First-principles data

[r²SCAN] Ru substituting for Co at the Σ5 (310)[001] symmetric tilt grain boundary in fluorite CoSi2, substituting for Co 0.2 Å from the boundary plane, one solute atom per 0.89 nm² (remark: not checked against measurements): energy change on moving the solute from a substitutional site in bulk CoSi2 to the segregation site = -1.03 eV
[r²SCAN] As-substituted Si site at the coincidence heterointerface of Si-terminated CoSi2(111) with body-centered cubic Ta(110), most open Si site substituted, 1 solute/1.22 nm², supercell of 5:8 surface cells, relative rotation 24.7°, strain in Ta 0.5% and -1.5% (remark: not checked against measurements; an idealized interface, with no sites tried inside the Ta): energy change on moving the solute from a substitutional site in bulk CoSi2 to the segregation site = -0.28 eV
[RPBE] S substituting for Co at the coincidence interface of Si-terminated CoSi2(111) with Si-terminated 3C-SiC(111), one solute atom per 1.10 nm², matched at 9:13 surface cells, rotated by 13.9°, SiC strained by 1.5% and 1.5% (remark: not checked against measurements; an idealized interface, with no sites tried inside the SiC): segregation energy at the most stable site, relative to a substitutional site in bulk CoSi2 (negative = favorable segregation) = -0.50 eV
[GGA-PBEsol] Ru incorporated on the Si sublattice where Si-terminated CoSi2(111) meets Ti(0001) in a coincidence lattice, interfacial solute density of one atom per 0.86 nm², 7:12 surface cells in coincidence at 10.9°, titanium layer strained by -2.2% and -2.2% (remark: not checked against measurements; an idealized interface, with no sites tried inside the Ti; the partner has distorted; a lower, rearranged form isn't counted; the interface was relaxed in a higher electronic state): segregation energy at the most stable site, relative to a substitutional site in bulk CoSi2 (negative = favorable segregation) = -0.17 eV
[r²SCAN] Al substituting for Si at the coincidence CoSi2–w-AlN interface (Si-terminated CoSi2(111), N-terminated AlN(000-1)), substitutional on Si (0.6 Å from the interface plane, one solute per 1.10 nm²), 9:13 commensurate cells, misorientation 13.9°, AlN strains 0.7% and 0.7% (remark: not checked against measurements; an idealized interface, with no sites tried inside the AlN): energy change on moving the solute from a substitutional site in bulk CoSi2 to the segregation site = -1.00 eV